DFT results

Calculations on a Pb dopant on a Ge site (Pb<sub>Ge</sub>) in Ti<sub>5</sub>Ge<sub>3</sub> (titanium germanide) (P6<sub>3</sub>/mcm, #193) (substituted fraction x = 1/12) with r²SCAN yield a substitution energy E<sub>sub</sub> of 2.10 eV. Calculations on a Lu dopant on a Sn site (Lu<sub>Sn</sub>) in NaCl-type SnSe (substituted fraction x = 1/16) with rev-vdW-DF2 (remark: doubtful) yield a substitution energy E<sub>sub</sub> of -2.48 eV. Calculations on a Sn dopant on a Sb site (Sn<sub>Sb</sub>) in SrMn<sub>2</sub>Sb<sub>2</sub> (strontium manganese antimonide) (P-3m1, #164) (substituted fraction x = 1/12) with HSE06 (remark: doubtful: it includes the strain energy of another functional's geometry) yield a substitution energy E<sub>sub</sub> of 1.61 eV. With r²SCAN, we obtain for an Ag dopant on a Ni site (Ag<sub>Ni</sub>) in Ca-Pt-Pd-Ni compound Ca<sub>3</sub>PtPd<sub>2</sub>Ni<sub>6</sub> (C2/m, #12) (substituted fraction x = 1/18) a substitution energy E<sub>sub</sub> of 0.15 eV. With r²SCAN+D3(BJ), we obtain for Cl substituting for I in ZrIBr2 (Ama2) (1 in 8) (remark: doubtful: the cells may differ in a second way, such as a distortion that only some of them made, so their differences needn't come from the stated change) a substitution energy E<sub>sub</sub> of -1.08 eV. With HSE06, we obtain for a Te dopant on a Se site (Te<sub>Se</sub>) (site 1 of 3) in a sheet of ordered HfS<sub>0.5</sub>Se<sub>1.5</sub> (substituted fraction x = 1/18) a substitution energy E<sub>sub</sub> of 0.82 eV. Calculations on a P dopant on a N site (P<sub>N</sub>) in W<sub>3</sub>Ni<sub>2</sub>N (tungsten nickel nitride) (P4<sub>1</sub>32, #213) (substituted fraction x = 1/4) with HSE06 yield a substitution energy E<sub>sub</sub> of 3.36 eV. Calculations on a Sn dopant on a Ga site (Sn<sub>Ga</sub>) (site 1 of 2) in ordered In<sub>1.5</sub>Ga<sub>0.5</sub>O<sub>3</sub> (R-3, #148) (substituted fraction x = 1/4) with PET-OMat-S (machine-learned potential) yield a substitution energy E<sub>sub</sub> of 0.98 eV. Calculations on an Al dopant on a Sn site (Al<sub>Sn</sub>) in La<sub>3</sub>Ag<sub>4</sub>Sn<sub>2</sub>Ge<sub>2</sub> (lanthanum silver tin germanide) (C2/m, #12) (substituted fraction x = 1/6) with PBEsol yield a substitution energy E<sub>sub</sub> of 0.62 eV. Calculations on the point defect Fe<sub>Cu</sub> in Cu<sub>4</sub>LaSc (Cmmm, No. 65) (1 out of 16) with HSE06 yield a substitution energy E<sub>sub</sub> of 0.84 eV. With HSE06, we obtain for a Cu dopant on an Ir site (Cu<sub>Ir</sub>) in Mo-Ir-Rh compound Mo<sub>2</sub>Ir<sub>3</sub>Rh<sub>3</sub> (P-6m2, #187) (substituted fraction x = 1/9) (remark: doubtful: it includes the strain energy of another functional's geometry) a substitution energy E<sub>sub</sub> of 1.17 eV. With BEEF-vdW, we obtain for a Sr dopant on a Ca site (Sr<sub>Ca</sub>) in CaTiF<sub>6</sub> (calcium titanium fluoride) (C2/m, #12) (substituted fraction x = 1/4) (remark: doubtful: it includes the strain energy of another functional's geometry) a substitution energy E<sub>sub</sub> of -0.02 eV. Calculations on a Re dopant on an Al site (Re<sub>Al</sub>) (4-fold site) in rhombohedral Al<sub>4</sub>C<sub>3</sub> (substituted fraction x = 1/28) with r²SCAN yield a substitution energy E<sub>sub</sub> of 4.18 eV. With HSE06, we obtain for an As dopant on a Se site (As<sub>Se</sub>) (5-fold site) in MnSe (manganese selenide) (Amm2, #38) (substituted fraction x = 1/12) a substitution energy E<sub>sub</sub> of 2.06 eV. With BEEF-vdW, we obtain for a Sn dopant on an Al site (Sn<sub>Al</sub>) (next to 4 As) in Al<sub>2</sub>Ga<sub>5</sub>As<sub>6</sub>Sb (R3m, #160) (substituted fraction x = 1/6) (remark: doubtful: it includes the strain energy of another functional's geometry) a substitution energy E<sub>sub</sub> of 1.37 eV. Calculations on As substituting for Te (site 1 of 3) in Cd6STe5 (C222) (1 in 20) with PBEsol yield a substitution energy E<sub>sub</sub> of 1.44 eV. With r²SCAN, we obtain for a Pd dopant on a Ru site (Pd<sub>Ru</sub>) (site 3 of 3) in Ca<sub>2</sub>Ru<sub>3</sub>CoB<sub>4</sub> (calcium ruthenium cobalt boride) (P-4m2, #115) (substituted fraction x = 1/12) a substitution energy E<sub>sub</sub> of -0.23 eV. Calculations on a vanadium dopant on a Nb site (12-fold site) in Be-Nb compound Be<sub>2</sub>Nb<sub>3</sub> (P4/mbm, #127) (substituted fraction x = 1/18) with HSE06 (remark: doubtful: it includes the strain energy of another functional's geometry) yield a substitution energy E<sub>sub</sub> of 0.27 eV. Calculations on a Br dopant on a Cl site (Br<sub>Cl</sub>) in ZnN<sub>4</sub>H<sub>8</sub>Cl<sub>2</sub> (C2/m, #12) (substituted fraction x = 1/6) with r²SCAN (remark: doubtful: the cell isn't fully relaxed) yield a substitution energy E<sub>sub</sub> of 0.34 eV. With LDA, we obtain for a B dopant on a Pt site (B<sub>Pt</sub>) (site 1 of 3) in PtS (platinum sulfide) (P4<sub>2</sub>/m, #84) (substituted fraction x = 1/16) (remark: doubtful: it includes the strain energy of another functional's geometry) a substitution energy E<sub>sub</sub> of 2.65 eV. With LDA, we obtain for a Sn dopant on a Sb site (Sn<sub>Sb</sub>) (site 2 of 5) in ordered In<sub>0.5</sub>Ga<sub>0.5</sub>As<sub>0.375</sub>Sb<sub>0.625</sub> (Pmm2, #25) (substituted fraction x = 1/10) (remark: doubtful: it includes the strain energy of another functional's geometry) a substitution energy E<sub>sub</sub> of 0.44 eV. Calculations on a Co dopant on a Ni site (Co<sub>Ni</sub>) (site 1 of 2) in Pt-Ni-Cu-Al compound PtNi<sub>2</sub>Cu<sub>3</sub>Al<sub>6</sub> (P4mm, #99) (substituted fraction x = 1/8) with PBEsol yield a substitution energy E<sub>sub</sub> of 0.16 eV. With PBEsol, we obtain for an As dopant on a Sb site (As<sub>Sb</sub>) in Ba<sub>6</sub>PtSb<sub>2</sub> (barium platinum antimonide) (P31m, #157) (substituted fraction x = 1/6) a substitution energy E<sub>sub</sub> of 0.03 eV. With LDA, we obtain for a Mg dopant on a Mo site (Mg<sub>Mo</sub>) in Mo<sub>2</sub>C (molybdenum carbide) (P-31m, #162) (substituted fraction x = 1/18) (remark: doubtful: it includes the strain energy of another functional's geometry) a substitution energy E<sub>sub</sub> of 0.83 eV.